Calculated properties

## Ti$_2$Nb$_2$CN$_3$ (P4/mmm)
MACE-MPA-0 (machine-learned potential) results
remark: without LO-TO splitting
highest Γ-point phonon frequency: 616 cm^-1